Within PET-MAD, on structures that it relaxed and DFT didn't, As₁₇Nb₂₄S₁₀(001) [Cm] (remark: on the first side of (001), next to Nb) is found to have a dissociation barrier of adsorbed H₂ (MLIP, on MLIP-relaxed structures) of 0.01 eV, an E_TS for H₂ dissociation (relaxed and evaluated with an ML potential) of -0.69 eV and a MLIP energy of adjacent coadsorbed H₂ fragments (MLIP-relaxed structures) of -1.22 eV.